At the r2SCAN level, Th₃WN₆ (Cmc2₁, No. 36) shows a conduction-band effective mass along a of 1.4 m_0, a c-axis electron effective mass of 2.5 m_0 and an electron effective mass along [010] of 2.8 m_0.
According to r2SCAN, CsRu(PO4)2 (P-3) has an ab-plane effective electron mass of 1.7 m_0.
At the r2SCAN+U+rVV10 level, Tl₂Mn₂Cl₇ (C2/m, No. 12) shows a conduction-band effective mass at 7° from the a axis of 4.7 m_0, an electron effective mass at 7° from the normal to the ab plane of 12 m_0 and an electron effective mass along [010] of 34 m_0.
According to r2SCAN, CaBe(PO₄)F (P2₁/c, No. 14) has an electron mass 31° off the [101] direction of 0.59 m_0, an electron effective mass along [010] of 0.66 m_0 and an electron mass 7° off the [101̄] direction of 0.68 m_0.
According to r2SCAN, MgGa₄O₇ (C2/c, No. 15) has an effective electron mass along c* of 0.33 m_0, an electron effective mass along [010] of 0.34 m_0 and a conduction-band effective mass along a of 0.34 m_0.
At the r2SCAN level, SnNb(PO4)3 (R3c) shows an ab-plane effective electron mass of 3.0 m_0 and a c-axis electron effective mass of 2.7 m_0.
At the r2SCAN+rVV10 level, K₂Ag₂GeBr₆ (C2/m, No. 12) shows an electron effective mass along [010] of 0.38 m_0, an effective electron mass along c* of 0.45 m_0 and a conduction-band effective mass along a of 0.85 m_0.
According to r2SCAN, KLiSiP₂ (C2/m, No. 12) has an electron effective mass along [010] of 0.12 m_0, an electron effective mass at 8° from the normal to the ab plane of 1.4 m_0 and a conduction-band effective mass at 8° from the a axis of 5.7 m_0.
At the r2SCAN+rVV10 level, Tl2CeAg2Te4 (C2/m) shows an electron effective mass along [010] of 12 m_0.
According to r2SCAN+U, V₂O₃F (C2, No. 5) has an electron mass 11° off the [101̄] direction of 2.8 m_0, an electron effective mass along [010] of 4.5 m_0 and an electron mass 3° off the [101] direction of 8.7 m_0.
At the r2SCAN+rVV10 level, Cs2LaGdS4 (P-3m1) shows an ab-plane effective electron mass of 0.60 m_0 and a c-axis electron effective mass of 0.76 m_0.
According to r2SCAN, YCuSnSe3 (P21/m) has an electron mass 23° off the [101] direction of 0.26 m_0, an electron effective mass along [010] of 0.97 m_0 and an electron mass 7° off the [101̄] direction of 2.7 m_0.
According to r2SCAN+rVV10, Ba₃As₂ (P3̄m1, No. 164) has an ab-plane effective electron mass of 0.41 m_0 and a c-axis electron effective mass of 0.40 m_0.
According to r2SCAN+rVV10, Lu(ClO₄)₃·3H₂O (P1̄, No. 2) has an electron mass 16° off the [111̄] direction of 0.58 m_0, an electron mass 22° off the [11̄0] direction of 0.64 m_0 and an electron mass 14° off the [101] direction of 0.76 m_0.
At the r2SCAN+rVV10 level, K₂LiAlBi₂ (Ibam, No. 72) shows a conduction-band effective mass along a of 0.55 m_0, an electron effective mass along [010] of 0.66 m_0 and a c-axis electron effective mass of 0.78 m_0.
According to r2SCAN+rVV10, Cr₂S₃ (R3̄m, No. 166) has an ab-plane effective electron mass of 2.5 m_0.
According to r2SCAN+rVV10, Y₇C₂NI₁₂ (P1̄, No. 2) has an electron mass 7° off the [111] direction of 1.1 m_0, an electron mass 17° off the [111̄] direction of 1.7 m_0 and an electron mass 11° off the [11̄0] direction of 14 m_0.
At the r2SCAN level, CsRbPuO₃ (C2/c, No. 15) shows an electron effective mass in a direction tilted 10 degrees from the c axis of 4.6 m_0 and a mn* at 10° to the bc-plane normal of 13 m_0.
At the r2SCAN+U level, CoIn₂SnO₆ (R3, No. 146) shows an ab-plane effective electron mass of 0.23 m_0 and a c-axis electron effective mass of 0.25 m_0.
According to r2SCAN, SrPdO₂ (Cmcm, No. 63) has a c-axis electron effective mass of 0.70 m_0, a conduction-band effective mass along a of 0.94 m_0 and an electron effective mass along [010] of 14 m_0.
According to r2SCAN+rVV10, AlGePo (R3̄m, No. 166) has an ab-plane effective electron mass of 0.055 m_0 and a c-axis electron effective mass of 0.13 m_0.
At the r2SCAN+rVV10 level, C2H4F2O6Pb2S2 (C2/c) shows an electron effective mass along [010] of 1.4 m_0, a c-axis electron effective mass of 1.6 m_0 and a me* (⊥ bc) of 30 m_0.
At the r2SCAN+rVV10 level, NpTeI (Pmmn, No. 59) shows an electron effective mass along [010] of 2.8 m_0, a conduction-band effective mass along a of 2.9 m_0 and a c-axis electron effective mass of 6.6 m_0.
At the r2SCAN+rVV10 level, Rb₃Sc₃ZrSe₈ (R3̄m, No. 166) shows an ab-plane effective electron mass of 0.71 m_0 and a c-axis electron effective mass of 1.4 m_0.
According to r2SCAN, Li₂YbGeOS₃ (Cm, No. 8) has a mn* at 7° to the bc-plane normal of 0.55 m_0, an electron effective mass along [010] of 0.66 m_0 and an electron effective mass in a direction tilted 7 degrees from the c axis of 2.0 m_0.
At the r2SCAN level, SrHf(PO₄)₂ (C2/m, No. 12) shows an electron effective mass along [010] of 0.96 m_0, an electron effective mass in a direction tilted 11 degrees from the c axis of 2.8 m_0 and a mn* at 11° to the bc-plane normal of 5.9 m_0.
According to r2SCAN+rVV10, Ba₂Ca₂BiSbS (I4mm, No. 107) has an ab-plane effective electron mass of 0.19 m_0 and a c-axis electron effective mass of 1.3 m_0.
According to r2SCAN+rVV10, Cs₃CdGe₂Br₉ (P3̄m1, No. 164) has an ab-plane effective electron mass of 0.25 m_0 and a c-axis electron effective mass of 0.18 m_0.
At the r2SCAN+U level, Ag2PdCr2O6 (C2/m) shows an electron effective mass in a direction tilted 10 degrees from the c axis of 0.81 m_0, an electron effective mass along [010] of 1.7 m_0 and a mn* at 10° to the bc-plane normal of 1.8 m_0.
According to r2SCAN, LaSbO₄ (C2/c, No. 15) has an electron effective mass in a direction tilted 3 degrees from the c axis of 0.40 m_0, an electron effective mass along [010] of 0.54 m_0 and a mn* at 3° to the bc-plane normal of 0.55 m_0.
According to r2SCAN+rVV10, CsZnUTe₃ (Cmcm, No. 63) has a conduction-band effective mass along a of 0.17 m_0, a c-axis electron effective mass of 1.2 m_0 and an electron effective mass along [010] of 5.3 m_0.
At the r2SCAN level, LiCrSnS₄ (Imma, No. 74) shows a c-axis electron effective mass of 0.41 m_0, a conduction-band effective mass along a of 0.50 m_0 and an electron effective mass along [010] of 0.62 m_0.